r2SCAN with HSE06 band edges predicts that TiAl3 on AlN(10-10) (remark: this method failed its lab check) has an n-type barrier height of 2.55 eV and a p-type barrier height of 3.06 eV. r2SCAN+rVV10 gives a CuSe2(010) [Pnnm]/CaPtF6(01-12) [R-3] junction a smallest cross-interface atomic separation of 2.20 Å and an interface dipole potential of 0.28 eV. r2SCAN+rVV10 gives a HfO2(100) [Pca21]/TiC(100) [Fm-3m] junction (remark: this method missed its lab check) an out-of-plane electronic dielectric constant of the film of 4.64. r2SCAN+rVV10 gives a Pd3B(010) [Pnma]/Te2O5(001) [P21] junction a smallest cross-interface atomic separation of 2.25 Å and an interface dipole potential of -0.86 eV. r2SCAN+rVV10 with HSE06 band edges gives Ti(0001) [P63/mmc] deposited on InPO4(011) [Cmcm] (remark: this method failed a lab check: a barrier's change between two metals on one substrate) an n-type barrier height of 0.57 eV and a p-type barrier height of 3.95 eV. r2SCAN+rVV10 gives a MoO2(101) [P42/mnm]/Ta3S2(010) [Aem2] junction a work of separation of 0.61 J/m² and a smallest cross-interface atomic separation of 2.54 Å. r2SCAN+rVV10 predicts that Fm-3m Pt(100) on P4/nmm NdSF(001) has a smallest cross-interface atomic separation of 2.39 Å and an interface dipole potential of 0.95 eV. r2SCAN+rVV10 gives a SrS(100) [Fm-3m]/BaHBr(001) [P4/nmm] junction a work of separation of 0.24 J/m², a smallest cross-interface atomic separation of 3.38 Å and an interface dipole potential of -0.42 eV. r2SCAN+rVV10 with HSE06 band edges predicts that a La2O3(01-11) [P-3m1]/BaCu2S2(101) [Pnma] junction has a valence band discontinuity ΔEv (positive if higher in La2O3) of -2.33 eV and a conduction band discontinuity ΔEc (positive if higher in La2O3) of 0.91 eV. r2SCAN+rVV10 predicts that the CrB-type NbB(111)–La(111) interface has a work of separation of 2.94 J/m², an adhesion work (no more than twice the surface energy of the metal) of 1.70 J/m², an angle of contact of 0 ° and a separation between the metal and substrate slabs of 2.29 Å. HSE06 gives a ZnSnP2(110) [I-42d]/AlP(110) [F-43m] junction (remark: not checked against measurements) a valence band discontinuity ΔEv (positive if higher in ZnSnP2) of 0.71 eV and a conduction band discontinuity ΔEc (positive if higher in ZnSnP2) of 0.17 eV. HSE06 gives a CdSe(110) [F-43m]/CuInTe2(110) [I-42d] junction a valence band discontinuity ΔEv (positive if higher in CdSe) of -1.16 eV.